{"compound": "O diffusion along the coincidence interface of Cu(111) with N-terminated wurtzite AlN(000-1)", "system": "matched at 13:9 surface cells, rotated by 13.9°, AlN strained by -2.2% and -2.2%", "method": "GGA-PBEsol", "remark": "the same calculation in r2SCAN missed its lab check; an idealized interface; some host atoms leave their sites in the lowest form; the cell's two interfaces act on each other across the thin layer", "migration barrier of the interstitial O (along [-101]) [eV]": 0.41, "migration barrier of the interstitial O (along [1-21]) [eV]": 0.41}
{"compound": "oxygen diffusing along a symmetric Σ3 (112)[1-10] tilt boundary in FCC iridium", "method": "r2SCAN meta-GGA", "remark": "this method missed its lab check", "migration barrier of the interstitial O (along [1-10]) [eV]": 1.17, "migration barrier of the interstitial O (along [11-1]) [eV]": 1.84}